compound	space group	case	method	remark	result
wurtzite GaN	-	Ca incorporated on the Ga sublattice, charge +1, spin 1, about Cs symmetry, nucleus: Ca with 4 N at 2.19 to 2.26 Å, part of the defect, 2.26 Å from the atom with the most spin	PBEsol on HSE06 geometries	the isotropic part lacks core polarization	isotropic hyperfine coupling constant a_iso of ⁴³Ca 4.20 MHz; anisotropic ⁴³Ca hyperfine constant b (A∥ = a + 2b) 1.88 MHz
hydroxylated monoclinic HfO₂(1̄11) surface (2.3 terminal OH/nm², 2.3 bridging OH/nm²)	-	F atom (in C5HF6O2; bonded to C; one of 6 alike) of reacted hexafluoroacetylacetone (enol) (split into C5HF6O2 (on Hf) and H (on O)), coverage 0.76 per nm²	PBEsol ΔSCF on r2SCAN+rVV10 geometries	not checked against measurements; other products may be lower	ΔE_B(F 1s) vs. F bonded to C in gas-phase Hhfac, mean of 6 alike atoms -1.03 eV
gas-phase protolysis Ni(dmap)2 + CH3OH → Ni(CH3O)(dmap) + Hdmap	-	Hdmap: 1-dimethylamino-2-propanol, dmap: 1-dimethylamino-2-propoxide	PW6B95-D3(BJ)//ωB97X-D3(BJ) (ωB97X-V for some structures)	the same calculation in ωB97M-V missed its lab check on activation energies; the saddle lies below the separated products	enthalpy barrier at 298 K with respect to the free reactants on the triplet potential energy surface -28.9 kJ mol⁻¹
germanium at the Σ3 (112)[11̄0] symmetric tilt grain boundary in fcc iridium	-	one solute atom per 0.72 nm²	r2SCAN	only its sign was checked against measurements	effect of solute on work of separation, per solute atom, Rice-Wang (positive = cohesion-enhancing, negative = embrittling), ground-state solute site on either fracture surface -2.01 eV; areal change in separation energy caused by the solute, for the most favorable site on either fracture surface -0.44 J/m²
pristine Ru(0001)	-	band of the bend of CH bonded to two C and Ru (mixed with the C-C stretch of CH bonded to two C and Ru; bend of CH bonded to two C and two Ru; the 3rd highest in wavenumber of 6 such; 2 modes per cell) at the reacting site before the step C5H5* → C5H4* + H* (earlier: Cp is adsorbed alone), 1.0 nm² cell	PBEsol	not checked against measurements	absolute IR intensity A per cell (E-field perpendicular to the surface) 0.5 km/mol
B atom occupying an Ti site in amorphous Ti₃₅Al₁₅N₅₀	-	mean over sites	RPBE on r2SCAN geometries	not checked against measurements; a learned potential made the glass; some hops don't start from their lowest state; only 2 sites gave a value; sites were chosen for an easy hop of the host's atom	migration barrier into a neighboring Ti vacancy 0.82 eV
ligand redistribution SiCl₂(CH₂CH₃)₂(g) + Zn(C₂H₅)₂(g) → SiCl(CH₂CH₃)₃(g) + Zn(C₂H₅)Cl(g)	-	-	r2SCAN-D4//ωB97X-D3(BJ)	not checked against measurements	ΔH‡ (298 K, singlet path, vs. separated reactants) 105.3 kJ mol⁻¹
hydroxylated α-cristobalite SiO₂(101) (single silanols, 4.9 OH/nm²)	-	band of the antisymmetric C-H stretch of CH3 bonded to Si (6 modes per cell) at the reacting site before the step O-SiMe3* + MgCp2 → O-Mg(C5H5)* + Si(C5H5)Me3 (earlier: SiMe3(NMe2) binds at O-H and loses NMe2 as HNMe2), 1.6 nm² cell	r2SCAN+rVV10	not checked against measurements	absolute IR intensity A per cell (E-field perpendicular to the surface) 16 km/mol
amorphous InGaZn₄O₇ capped with amorphous Al₂O₃	-	O atom (bonded to 2 Zn at 1.89 to 1.96 Å and 1 In at 2.01 Å; 4.7 Å from the defect's centre; 6.3 Å into the amorphous InGaZn4O7 from the interface) at N on O's site with added H (charge 0; 6.8 Å into the amorphous InGaZn4O7 from the interface) in a stack	HSE06	one small model of the interface; includes a wider rearrangement of the stack	O IAO charge (ground state) -1.19 e
regular Si-Si bond with added S near the interface of Si₄O₅N₂ on Si(001)	-	0.1 Å into the amorphous Si4O5N2 from interface 2	HISS	one site in one model; shallow levels aren't counted; the passivant doesn't stay bonded at the defect; includes a wider rearrangement of the stack	charge state stable for all Fermi levels in the Si band gap 0.00 e
N_Si near the SiO₂/Si(001) interface	-	2.9 Å into the Si from interface 2, at a site bonded to 4 Si	HSE06	one site in one model; this method missed its lab check	E_t − E_v (0/-1), a-SiO₂ 4.72 eV; CTL (0/-1) depth below the a-SiO₂ CBM 2.75 eV
Si(100)-(2×1), with one F on each dimer atom	-	N atom (in C6H16NSi; bonded to 2 C and Si) of reacted SiH3(NiPr2) (split into C6H16FNSi (with F from the slab, with no bond to the surface) and H (on Si)), coverage 0.85 per nm²	r2SCAN ΔSCF on r2SCAN+rVV10 geometries	its lab check passed, but had no case like this; other products may be lower	E_B(N 1s) (adsorbate-free surface E_vac = 0, calibrated to one experimental line) 403.77 eV
interstitial C at the coincidence interface of C54 TiSi2(001) with N-terminated wurtzite AlN(000-1)	-	one solute atom per 0.79 nm², matched at 4:9 surface cells, rotated by 0.1°, AlN strained by 2.5% and 1.9%, with a the shortest axis and c the longest	PBEsol	not checked against measurements; an idealized interface, with no sites tried inside the AlN	minimum segregation energy over all sites, referenced to an interstitial site in bulk TiSi₂ (negative = attractive) -2.16 eV
Hf(HN(CH3)2)(N(CH3)2)2N adsorbed on Hf/N-terminated HfN(100)	-	-	optB88-vdW//rev-vdW-DF2	the same calculation in rev-vdW-DF2 missed its lab check	formation energy relative to Hf(s), CH₄(g), NH₃(g) and H₂(g) -0.15 eV
As vacancy near the heterointerface of Al₀.₂₅Ga₀.₇₅As grown pseudomorphically on GaAs(001)	-	7.8 Å into the Al0.25Ga0.75As from interface 2, at a site bonded to 1 Al + 3 Ga	HSE06	one site in one model; this method missed its lab check	+1/-1 trap level above the GaAs valence band edge 0.64 eV; trap depth below the GaAs conduction band edge, +1/-1 transition 0.60 eV; +1/-1 trap level above the Al₀.₂₅Ga₀.₇₅As valence band edge 0.78 eV; trap depth below the Al₀.₂₅Ga₀.₇₅As conduction band edge, +1/-1 transition 0.79 eV
N replacing O, plus added H, near the interface of an amorphous Al₂O₃ layer on amorphous In₃GaZn₂O₈	-	6.9 Å into the amorphous In3GaZn2O8 from interface 1	HISS	one site in one model; includes a wider rearrangement of the stack; an unsure charge correction; its depth differs with its charge; the same calculation in HSE06 missed its lab check	E_t − E_v (+6/+5), a-In₃GaZn₂O₈ 1.98 eV; E_t − E_v (+5/0), a-In₃GaZn₂O₈ 2.14 eV
Mn segregant at the N-terminated Rh(111)/WC-type TaN(0001) coincidence interface	-	most stable site, one solute atom per 1.00 nm², matched at 16:13 surface cells, rotated by 13.9°, TaN strained by 1.5% and 1.5%	r2SCAN	an idealized interface, with no sites tried inside the TaN	closest Mn-N separation at the solute atom 2.12 Å; closest Mn-Rh separation at the solute atom 2.62 Å; atoms-in-molecules (AIM) charge of the Mn solute atom 1.07 e; Hirshfeld magnetic moment of the Mn solute 3.86 μB; Voronoi cell volume of the Mn solute 12.9 Å3
defect complex of an oxygen vacancy and an added sulfur atom near the a-HfO₂/a-In₂O₃ heterointerface	-	0.0 Å into the amorphous HfO2 from interface 1	HSE06	one site in one model; one charge is only metastable; the glass itself may hold the carrier; this method missed its lab check	E_t − E_v (+2/+1), a-In₂O₃ 2.23 eV
pristine (100) face of MgO	-	ordered monolayer of the sulfonic acid C12H26O3S (R-SO3H → RSO3* + H*, R = dodecyl, H* on a surface anion), 4.55 molecules per nm², 2 per cell	rev-vdW-DF2	this kind of calculation missed its lab check; such tilts were far too large	mean chain tilt from the substrate normal 39 degrees
zinc-blende GaAs	F-43m	Au on Ga's site, net spin 3 μB at charge +1 and 2 μB at charge 0	HISS + one-dimensional multiphonon theory with HSE06 coupling	the spin is unsure; such values missed their lab check badly, and real capture can be far faster	direct nonradiative multiphonon hole capture cross section at T = 300 K, initial charge state 0 5.5e-15 cm²
a-InZnO (In:Zn = 1:3)	-	Zn atom (bonded to 3 O at 1.85 to 1.91 Å), defect-free, quenched sample 6	LAK on r2SCAN geometries	such values missed their lab check; a learned potential made the glass	⁶⁷Zn quadrupole coupling C_Q (eQV_zz/h) 55.6 MHz
reaction Mo(C6H6)2* + O* → Mo(C6H6)* + cyclo[CH(O)CHCHCHCHCH]* on Mo(110) precovered with 4.6 O per nm²	-	1.75 nm² cell	rev-vdW-DF2	this method missed its lab check on clean surfaces' barriers; the path may rise further; only an estimate, as no saddle converged	activation energy relative to the separately adsorbed reactants 1.30 eV
Ta atom occupying an Ti site in amorphous Ti₃₅Al₁₅N₅₀	-	mean over sites	RPBE on r2SCAN geometries	not checked against measurements; a learned potential made the glass; some hops don't start from their lowest state; sites were chosen for an easy hop of the host's atom	binding energy to a neighboring Ti vacancy (positive = attractive) 0.10 eV
tin-doped ZrO₂, antipolar orthorhombic phase (Pbca), dopant concentration 6.25% of cation sites	-	clamped to the polar phase's (001) plane at +2% biaxial strain, in its own lowest orientation, one quasi-random Zr30Sn2O64 cell	r2SCAN	not checked against measurements	energy above the polar Pca2_1 film -0.4 meV per formula unit
2H-WS₂ (space group P63/mmc) with Fe replacing 4.17% of the W atoms (7.7×10²⁰ cm⁻³)	-	bulk layered crystal, periodic array of neutral dopants, at the undoped r2SCAN+rVV10 lattice, site symmetry -6m2, no spin-orbit coupling	TASK on r2SCAN+rVV10 geometries	not checked against measurements; another form is close in energy, and other methods may prefer it; the valence band edge is ill-defined	doping-induced energy shift of the lowest VBM sublevel, majority spin -0.240 eV; spectral weight of the lowest level of the split valence band edge (majority spin) 62 %; ΔE on doping, 2nd-lowest split VBM level (majority spin) 0.629 eV; VBM spectral weight in the second lowest of its split levels (majority spin) 33 %
gas-phase reaction Ag(Me-amd) → Ag + Me-amd	-	Me-amd: N,N'-dimethylacetamidinato	a collision-limit estimate on CCSD(T)//PBE0-D3(BJ)	not checked against measurements; the program warned about an electronic state	log10 of an upper bound on the high-pressure rate constant in s⁻¹ at 200 °C -5.2; log10 of an upper bound on the high-pressure rate constant in s⁻¹ at 300 °C -1.5; log10 of an upper bound on the high-pressure rate constant in s⁻¹ at 400 °C 1.2
pristine Pt(111)	-	one impact of a neutral 4 eV Xe atom, incident at 45° from the normal, on a line that passes 0.89 Å from Pt at the top and 1.11 Å from Pt at the top, slab at 0 K, depths below the host's highest atom, negative above it	r2SCAN molecular dynamics	one trajectory, not a mean	nearest-neighbor distance of the projectile at t = 1.3 fs 4.44 Å; nearest-neighbor distance of the projectile at t = 27.2 fs 3.98 Å; nearest-neighbor distance of the projectile at t = 53.6 fs 3.55 Å; nearest-neighbor distance of the projectile at t = 80.1 fs 3.21 Å; nearest-neighbor distance of the projectile at t = 107.2 fs 2.85 Å; nearest-neighbor distance of the projectile at t = 136.4 fs 2.33 Å
4H-SiC	-	H interstitial next to Be incorporated on the Si sublattice, 4H polytype, charge 0, spin 1/2, on the quasi-cubic site of Si, about C1 symmetry, nucleus: Si with 4 C at 1.86 to 1.90 Å, 1.86 Å from the atom with the most spin	DD-PBE0 on HSE06 geometries	the isotropic part lacks core polarization	isotropic hyperfine constant a(²⁹Si) 15.9 MHz; axial spin-dipolar term b of the ²⁹Si A-tensor (A∥ = a_iso + 2b) 0.26 MHz
AlH2Cp adsorbed on Al/Cu-terminated θ-CuAl2(101)	-	-	rev-vdW-DF2	-	d_max(Al-H) within the adsorbate 1.74 Å
beta-Ga₂O₃	C2/m	vacancy on the Ga sublattice next to Ca incorporated on the Ga sublattice, on the Ga site with 4 O neighbours at a mean 1.84 Å and the Ga site with 6 O neighbours at a mean 2.00 Å, net spin 0 μB at charge -2 and 1 μB at charge -3, in a metastable form at charge -2	r2SCAN + one-dimensional multiphonon theory with HSE06 coupling	one charge is never the lowest (negative U); may be a broken-symmetry spin state; the pair isn't bound at some charges; an unsure charge correction; the carrier's state changes on the way, so the curve is extrapolated; from an extrapolated curve; such values missed their lab check badly, and real capture can be far faster	electron trapping cross-section at 300 K, direct multiphonon mechanism, trap charge -2 before capture 9e-23 cm²
amorphous In-Ga-Zn-O (In:Ga:Zn = 2:3:1)	-	Ga atom (bonded to 4 O; 2.31 Å from the defect) at an O vacancy with one H 5.5 Å away (charge +1; as H on metal; the missing O was bonded to 1 In and 2 Ga; the metals nearest to the vacant site are Ga at 1.8 Å, Ga at 2.1 Å, In at 2.3 Å, Ga at 2.8 Å and Ga at 3.3 Å)	r2SCAN	not checked against measurements; a learned potential made the glass; without the cell's charged background, about 0.2 eV higher per unit of positive charge; with the core hole its sign may differ	Ga 1s binding energy shift in the initial-state approximation, relative to the Ga mean in the pristine film 0.33 eV; Ga 1s binding energy shift in the initial-state approximation, relative to the same atom without the defect 0.03 eV
the aqueous equilibrium [Sn(C2O4)(OH)2(H2O)2] ⇌ [Sn(C2O4)(OH)3(H2O)]⁻ + H⁺	-	ligand, in any protonation state: oxalate	PBE0-D3(BJ)/SMD//B3LYP-D4 with 12 explicit outer waters	the same calculation in ωB97M-V/SMD missed its lab check; the method's mean absolute error on like measurements is 2.2 log units	pKa (25 °C) 0.6